Calculated properties

crystal & space group & system & theory & remark & result & expt. \\
\hline
Sn$_2$Pb$_2$Ca$_3$SrPo$_6$Te$_2$ (100) & Fmmm & - & r2SCAN+rVV10 & may be polar & surface energy 0.38 J/m² & - \\
CuPrSrSe$_3$ & Pnma & - & r2SCAN+rVV10 & 4f moments left out & net moment 0.00 μB per atom & - \\
Fe$_2$MnV$_3$ & P$\bar{3}$m1 & j: 0.64, double counting: fixed, bands: pbesol, kelvin: 600 & PBEsol+DMFT at 600 K with J = 0.64 eV and a fixed double counting & - & magnetic ions' share of the states at the poorer edge of the gap by DMFT, taken as 0 if there is no gap or a wide band sets it 0.00 % & - \\
NiCrSm$_2$Si$_4$ (016) & Pmmn & - & r2SCAN & - & surface energy 1.47 J/m² & - \\
Sc3Ge & Cmcm & - & r2SCAN & - & volume 22.2 Å³ per atom & - \\
ZrMg$_2$Se$_4$ (010) & Cmmm & - & r2SCAN+rVV10 & - & ionization potential 6.06 eV & - \\
LiNbO3-type TiNiO$_3$ & - & - & r2SCAN+U & - & density 5.08 g/cm³ & TiNiO3 (R-3): density = 5.08 g/cm³ \\
CaFeC$_2$O$_6$ & P$\bar{1}$ & - & r2SCAN+U & - & volume 11.0 Å³ per atom & - \\
Li$_4$Co$_2$PO$_4$F$_5$ & Cmc2$_1$ & - & r2SCAN+U & - & largest atomic moment 2.63 μB; magnetisation 0.00 T; lead of parallel spins over the best other order -8 meV per magnetic atom & - \\
Al$_{20}$Cu$_3$Sb$_{21}$ & P3 & - & HSE06 & - & calculated band gap 1.38 eV & - \\
BaN$_2$ & C2/c & - & r2SCAN & - & net moment 0.00 μB per atom & - \\
Ca$_7$B$_2$ & P31m & - & r2SCAN & - & volume 35.4 Å³ per atom & - \\